rev-vdW-DF2 gives the reaction RuH2(PF3)4* + H* → RuH(PF3)4* + H2* on Al-terminated RuAl(100) (remark: this method puts whole depositions too far uphill) an energy of reaction with all species adsorbed separately of -0.73 eV.

TASK on r2SCAN geometries gives bulk GaN (P63mc) in which germanium occupies 6.25% of the nitrogen positions (impurity density 2.7×10²¹ cm⁻³) (neutral dopants arranged periodically, fixed undoped r2SCAN cell, without spin-orbit interaction) (remark: not checked against measurements) a total magnetic moment per dopant of 0.55 μ_B, a spin magnetic moment at the Ge site of 0.17 μ_B and a magnetic moment μNN on the neighbors of Ge of 0.09 μ_B.

r²SCAN predicts that silicon carbide (No. 186) (4H structure, (0001)[1-100] shear strain applied, other strain components free to relax) (remark: this method missed its lab check) has a theoretical strength in shear τth (first local maximum of the Cauchy stress) of 34.4 GPa and a τ_ideal/G of 0.199.

rev-vdW-DF2 gives an overlayer of CH3 on Si-terminated NbSi2(10-12) (surface cell area 1.53 nm²) (remark: not checked against measurements; the surface itself rearranges; may be far too high, as forms that rebuild the surface were set aside) a mean adsorption energy (per adsorbate, negative for favorable adsorption) at a surface density of 9.8 nm⁻² of -2.04 eV.

ωB97M-V//PBE0-D3(BJ) predicts that the gas-phase reaction Ru(Me-amd)2 + H2O → Ru(OH)(Me-amd) + HMe-amd (Me-amd: N,N'-dimethylacetamidinato) (remark: not checked against measurements; the saddle lies below the separated products; the barrier from the reactants' complex may be much higher) has a one-step barrier height in enthalpy at 298 K with respect to the free reactants of 14.6 kJ/mol, a one-step free-energy barrier at T = 298 K and p = 1 bar, measured from the isolated reactants of 61 kJ/mol, a one-step free-energy barrier at T = 500 K and p = 1 bar, measured from the isolated reactants of 93 kJ/mol and a one-step free-energy barrier at T = 700 K and p = 1 bar, measured from the isolated reactants of 125 kJ/mol.

r2SCAN on HSE06 geometries predicts that a C_O-Va_O pair in monoclinic zirconia (charge +1, spin 1/2, on the O site with 4 Zr at a mean 2.21 Å and the O site with 3 Zr at a mean 2.09 Å, about C1 symmetry, nucleus: Zr with 5 O at 2.05 to 2.18 Å and 1 C at 2.18 Å, 2.18 Å from the atom with the most spin) (remark: this charge is never the stable one; the isotropic part is numerically unsure by about 3 MHz; the isotropic part lacks core polarization; in a test radical the isotropic part was over 25% off the all-electron value) has a ⁹¹Zr isotropic hyperfine coupling constant of -11.7 MHz.

HSE06 on r2SCAN geometries predicts that an O atom (bonded to 1 In, 1 Ga and 1 Zn at 1.82 to 2.19 Å) in amorphous phase of In-Ga-Zn-O with 2:1:2 cation stoichiometry (quenched sample no. 1, free of defects) (remark: such values missed their lab check; a learned potential made the glass) has a ¹⁷O quadrupole coupling constant (C_Q) of -3.67 MHz.

GGA-PBEsol predicts that Al solute at the Σ19 (116)/[1-10] symmetrical tilt grain boundary of bcc Mo (area per solute atom of 0.61 nm²) (remark: only its sign in r2SCAN was checked against measurements) has a Rice-Wang ΔW_sep per solute, most favorable free-surface site on either side of the fracture (< 0 embrittling) of -0.63 eV.

PBEsol Born charges gives the cell's unreacted O-H bonds (18, held in place) around the step O-H* + SiH2Cl2 → O-SiH2Cl* + HCl on hydroxylated α-Al2O3(0001), with 15.3 bridging OH per nm² (1.4 nm² cell) (remark: not checked against measurements; the product may have lower forms; rough, from few k-points) a summed IR stretch intensity (after the step, E ⊥ surface) of 105 km/mol.

rev-vdW-DF2 predicts that the band of the antisymmetric N-H stretch of weakly hydrogen-bonded NH2 bonded to Si (4 modes per cell) at the reacting site before the step N-MoF5* + NH3 → N-MoF4(NH2)* + HF (earlier: MoF6 binds at N-H and loses F as HF; one surface proton had also moved) on β-Si3N4(0001) with 6.0 NH2 and 6.0 NH per nm² (1.5 nm² cell) has an avg. bond length (stretching bonds) of 1.019 Å.

harmonic transition-state theory on RPBE//rev-vdW-DF2 predicts that the reaction Al(CH3)3F* → Al(CH3)2F* + CH3* on Ru(0001) (remark: a bond is so stretched that an adsorbate may be little more than its pieces; a pose with a barely broken bond is lower; a reactant or product has no intact minimum) has a log₁₀ of the forward rate constant kf (s⁻¹) at 200 °C of 11.7, a log₁₀ of the forward rate constant kf (s⁻¹) at 300 °C of 11.8 and a log₁₀ of the forward rate constant kf (s⁻¹) at 400 °C of 11.9.

ωB97X-D3(BJ) gives gaseous SiH2(OSiH3)⁻ (singlet, anion of: dihydrido(siloxo)silicon) a zero-point energy EZP of 1.190 eV, a lowest harmonic vibrational frequency of 76 cm^-1 and a maximum harmonic vibrational wavenumber of 2192 cm^-1.

RPBE//rev-vdW-DF2 gives atomic H adsorbed on Al/Ni-terminated NiAl(110) precovered with 12.8 Al per nm² (0.94 nm² cell) (remark: the same calculation in rev-vdW-DF2 missed its lab check on clean surfaces) a formation energy referenced to gas-phase H2 of 0.00 eV and an E_ads − E_ads(clean surface), positive if weaker of 0.18 eV.

harmonic transition-state theory on RPBE//rev-vdW-DF2 gives the reaction Ti(N(CH3)2)(Cp)* → Ti(Cp)* + N(CH3)2* on Si/Ti-terminated C54-TiSi2(131) (axes a < b < c) a log₁₀ of the forward rate constant kf (s⁻¹) at 200 °C of 1.0, a log₁₀ of the forward rate constant kf (s⁻¹) at 300 °C of 3.2, a log₁₀ of the forward rate constant kf (s⁻¹) at 400 °C of 4.8 and a log10 of the reverse rate constant in s⁻¹ at 300 °C, per site at unit coverages of 6.4.

PBEsol ΔSCF on r2SCAN+rVV10 geometries gives a C atom (bonded to 2 F, and to 2 Si of the surface) of intact adsorbed CF2 on Si(100)-p(2×2) (clean, buckled dimers) (θ = 0.85 nm⁻²) (remark: not checked against measurements) a C 1s chemical shift referenced to the carbon atom bonded to 2 F in the free CF2 molecule of -5.70 eV.

ωB97M-V/SMD//B3LYP-D4 gives the fourth transition state in the aqueous cleavage of the Si-N bond of Si(NH2)3-NH2 (a cluster model of silicon nitride) by HF with acetic acid (3 further explicit waters, etchant at 1 mol/L, its parts already together, associative path; at this point: H transfer) a Wiberg bond order between the central Si and the leaving N of 0.45, an intrinsic atomic orbital partial charge on the central silicon atom of 1.76 e and a net atomic charge of the leaving N from IAO population analysis of -0.76 e.

r²SCAN predicts that H interstitial in an amorphous In-Sn mixed oxide (In:Sn = 9:1 by moles of metal) (q = -1, O–H group with O–In = 2.05, 2.24, 2.25 Å and H···O = 1.38 Å to the next O) (remark: a learned potential made the glass; this method's wavenumbers just missed their lab check) has an O-H stretching vibration wavenumber without anharmonic correction of 2302 cm^-1, an O-H bond length of 1.038 Å and a QB(H) of 0.62 e.

ωB97M-V//ωB97X-D3(BJ) predicts that Mg(SH)⁻ formation by gas-phase elimination of atomic Cl from MgCl(SH)⁻ (remark: not checked against measurements) has a dissociation energy D_0 of 4.24 eV.

TASK gives V_O + 2 H near the a-Al2O3/a-InGaZn4O7 interface (at a depth of 0.2 Å in amorphous Al2O3 from interface 1) (remark: one site in one model; the passivant doesn't stay bonded at the defect; a nearby site is lower; a lower state of another sort isn't counted; its depth differs with its charge; the same calculation in HSE06 missed its lab check) an ε(+4/+2) − E_VBM, a-InGaZn4O7 of 0.70 eV.

RPBE + a Boltzmann size-effect model gives δ-dinickel silicide (grain-boundary-free, perfectly rough surfaces (p = 0), orientationally averaged) (remark: not checked against measurements; its bulk resistivity comes from a calculation that missed its lab check) a thin-film resistivity at 295 K and 5 nm thickness of 33.7 μΩ cm, a thin-film resistivity at 295 K and 10 nm thickness of 27.4 μΩ cm, a thin-film resistivity at 295 K and 20 nm thickness of 24.1 μΩ cm and a thin-film resistivity at 295 K and 50 nm thickness of 22.2 μΩ cm.

r2SCAN+rVV10 gives HF adsorbed on AlN(10-10), with one NH2 on each top Al and one H on each top N (coverage 1.08 per nm², reacted: split into F (unbound) and H (on N), 1 F-H bond opened) (remark: not checked against measurements) an energy change on reactive adsorption of the gas-phase molecule (negative if exothermic) of -1.12 eV.

r2SCAN-D4//ωB97X-D3(BJ) gives the gas-phase dissociative electron attachment e⁻ + Ru(allyl)Br → Ru(allyl) + Br⁻ (remark: not checked against measurements) a minimum energy thermochemically required for the reaction at 0 K of 0.52 eV.

r2SCAN ΔSCF gives a Ga atom (neighbours O at 1.84, 1.87, 1.88 and 1.92 Å; nearest metal Ga at 2.82 Å; 2.29 Å from the defect) at an O vacancy (charge +2; the missing O was bonded to 1 Ga and 3 Zn; nearest metals Ga at 2.3 Å, Zn at 2.6 Å, Zn at 3.1 Å, Zn at 3.5 Å and Ga at 3.6 Å) in amorphous InGaZnO4 of low density (5.53 g/cm³) (remark: not checked against measurements; a learned potential made the glass; without the cell's charged background, about 0.2 eV higher per unit of positive charge) a core-electron binding energy shift ΔCEBE of Ga 2p from the Ga mean in the defect-free film of 0.71 eV.

LC-ωPBE-D3(BJ)/SMD//B3LYP-D4 predicts that Si–O bond cleavage in SiF3-OGe(OH)3 (a cluster model of SiGe oxide) by aqueous OH⁻ (explicit solvation by 3 further H2O, 1 mol dm⁻³ etchant, associative mechanism as an alternative to the lowest route found) (remark: this method missed its lab check) has a largest free energy barrier at 25 °C measured from the reactants or any preceding minimum of 84.9 kJ/mol.

rev-vdW-DF2 gives H loss from cyclo[C(CH3)N(CH3)SiHN(CH3)]* to the surface, giving cyclo[C(CH3)N(CH3)SiN(CH3)]* + H*, on Ir(111) a r(Si···H) of the scissile bond in the transition structure of 1.62 Å, a transition-state imaginary-mode wavenumber with immobile slab atoms, sign dropped of 734 cm^-1, a net Bader charge of the adsorbate at the transition state of 0.41 e and a zero-point energy correction to the forward activation energy of -0.09 eV.

r2SCAN with a full core hole predicts that an O atom (neighbours Ga at 1.85 Å (which has 4 O), Zn at 2.03 Å (4 O), In at 2.13 Å (5 O); 3.26 Å from the defect) at an O vacancy (charge +2; the missing O was bonded to 3 In; nearest metals In at 2.3 Å, In at 2.5 Å, In at 3.0 Å, In at 3.2 Å and In at 3.3 Å) in amorphous phase of In-Ga-Zn-O with 5:1:6 cation stoichiometry (remark: such values missed their lab check; a learned potential made the glass; includes a lasting rearrangement of the glass) has an O K-edge absorption onset shift relative to the same atom without the defect of -0.57 eV and an O K-edge XAS centroid shift vs. the same atom in the defect-free structure of 0.20 eV.

r²SCAN predicts that Ti at the coincidence interface of Cu(001) with TiN(001) (substituting for Cu 0.8 Å from the interface plane, one solute atom per 0.83 nm², matched at 13:9 surface cells, rotated by 33.7°, TiN strained by 1.5% and 1.5%) (remark: not checked against measurements; an idealized interface, with no sites tried inside the TiN) has a segregation energy from substitutional solution in bulk copper (negative when the solute is bound) of -1.09 eV.

one-shot HSE06 on r2SCAN+rVV10 orbitals and geometries gives a free-standing rutile (P42/mnm) TiO2(100) slab with 10 cation layers (bare surfaces) (remark: this method missed its lab check; the k-mesh can miss a band edge) an ionisation potential from the bulk valence band maximum at the higher-vacuum-level face of 8.43 eV and an E_vac − E_VBM(bulk) on the side with the lower vacuum level of 8.40 eV.

GGA-PBEsol gives Sc-doped rutile TiO2 with 2 Sc replacing Ti and 1 O vacancy per 8 formula units (coherent epitaxial (101) film on SnO2, most stable of the arrangements tested, P1 structure, in the ideal rutile frame) (remark: the same calculation in PBEsol on the r2SCAN+rVV10 structure missed its lab check) an optical dielectric constant along the a axis of 5.56, a relative permittivity at optical frequencies for E ∥ b of 5.58 and an ε^∞_cc of 6.38.

HSE06 on r2SCAN+rVV10 geometries predicts that polar orthorhombic ZrO2 (space group 29) with cation-site Sm at 6.25% and compensating O vacancies on 1.56% of the O sublattice (zero pressure, single Zr30Sm2O63 SQS realization, uniform (no nucleation or domain walls) switching through the tetragonal phase) (remark: 4f levels left out) has a calculated band-gap energy (at the transition state) of 5.02 eV.

r2SCAN+rVV10 predicts that boron- and lutetium-codoped wurtzite AlN, with 16.7% and 16.7% of cation sites occupied, respectively (single-domain, fully relaxed Al32B8Lu8N48 supercell, one special quasi-random structure) (remark: not checked against measurements) has a piezoelectric modulus e33 of 1.63 C m⁻², a piezoelectric modulus e31 of -0.65 C m⁻², a piezoelectric modulus e15 of -0.23 C m⁻² and an e31,f piezoelectric coefficient of a substrate-clamped film of -1.34 C m⁻².

r²SCAN predicts that an O atom (neighbours Zn at 1.95 Å (which has 4 O), Zn at 1.95 Å (4 O), Ga at 2.08 Å (4 O), Zn at 2.11 Å (5 O); 3.87 Å from the defect) at an O vacancy holding one H (charge -1; as H on metal; the missing O was bonded to 1 Ga and 3 Zn; nearest metals Zn at 1.4 Å, Zn at 1.9 Å, Zn at 2.0 Å, Ga at 2.3 Å and Zn at 3.3 Å) in a-GaZnO (Ga:Zn = 1:5) (remark: not checked against measurements; a learned potential made the glass; it may ionize in a larger cell; metals trap two of the electrons, and in HSE06 such forms are almost never as stable as charge +1; without the cell's charged background, about 0.2 eV higher per unit of positive charge; with the core hole its sign may differ) has an initial-state oxygen 1s core-electron binding energy minus its mean value in the film without defects of -0.73 eV and an initial-state oxygen 1s core-electron binding energy minus that of the same atom without the defect of -0.99 eV.